Q: What does HSE06@PBE give for CaHfRb2Se4 (C2/m) (+1.2% uniaxial strain along [100])?
A: The calculated band gap is 1.9 eV.